First-principles data

We ran DFT-r2SCAN on Li10N3Br (P-6m2) and found that its minimum vertical gap E_g,dir of the model's initial r²SCAN bands is 2.23 eV.